Crystal	Case	Functional	Remark	Infrared intensity (per cell, field normal to the surface) [km/mol]
amorphous SiO2 with 4.1 OH/nm²	band of the Si-O stretch of O bonded to Hf and Si (mixed with the Si-O stretch of OH bonded to Si; the higher in wavenumber of 2 such; one mode per cell) at the reacting site after the step O-H* + (O)2Hf(C5H5)(NMe2)* → (O)3Hf(C5H5)* + HNMe2 (earlier: HfCp(NMe2)3 binds at O-H and loses NMe2 as HNMe2, then the grafted group loses NMe2 as HNMe2 to another O-H), 1.5 nm² supercell	r2SCAN+rVV10	not checked against measurements; one small patch, and a learned potential made the glass; the product may have lower forms	280